Simulation summary

1. GeTe3 [P4/mmm]: r2SCAN meta-GGA crystal density 6.314 g/cm^3, mean NN distance 3.101 Å, a-axis length 4.385 Å, cell parameter along the c axis 6.230 Å, average Ge-site bond length (6 nearest neighbors) 3.105 Å
2. La2AgCu [Amm2]: GGA-PBEsol crystal density 7.300 g/cm^3, mean NN distance 2.910 Å, a-axis length 4.660 Å, unit cell dimension b 3.998 Å, cell parameter along the c axis 10.97 Å, average Ag-site bond length (9 nearest neighbors) 3.061 Å
3. BeTe [P42/mnm]: r2SCAN meta-GGA crystal density 4.760 g/cm^3, mean NN distance 2.430 Å, a-axis length 6.889 Å, cell parameter along the c axis 4.017 Å, average Te-site bond length (4 nearest neighbors) 2.456 Å [experimental value: BeTe (zincblende, F-43m): density = 5.09 g/cm³ (calculated (X-ray) density)]
4. Ca6HfSe7S [I4mm]: r2SCAN meta-GGA crystal density 4.146 g/cm^3, mean NN distance 2.804 Å, a-axis length 8.266 Å, cell parameter along the c axis 11.77 Å, S–neighbour distance averaged over the 5 closest atoms 2.840 Å, Se–neighbour distance averaged over the 5 closest atoms 2.908 Å
5. Pd2Cl5F3 [Cm]: r2SCAN meta-GGA crystal density 3.849 g/cm^3, mean NN distance 2.115 Å, a-axis length 9.582 Å, unit cell dimension b 7.722 Å, cell parameter along the c axis 7.011 Å, lattice angle β of the conventional cell 132.0 °
6. Ag2InScSe3S [P1]: r2SCAN meta-GGA crystal density 4.974 g/cm^3, mean NN distance 2.525 Å, a-axis length 6.029 Å, unit cell dimension b 6.034 Å, cell parameter along the c axis 7.284 Å, average Ag-site bond length (4 nearest neighbors) 2.640 Å
7. IrRu [I41/amd]: r2SCAN meta-GGA (remark: doubtful: two programs disagree under PBEsol) crystal density 17.58 g/cm^3
8. Sn3Si6C [Cm]: r2SCAN meta-GGA crystal density 4.074 g/cm^3, mean NN distance 2.303 Å, a-axis length 13.16 Å, unit cell dimension b 3.938 Å, cell parameter along the c axis 9.698 Å, lattice angle β of the conventional cell 119.5 °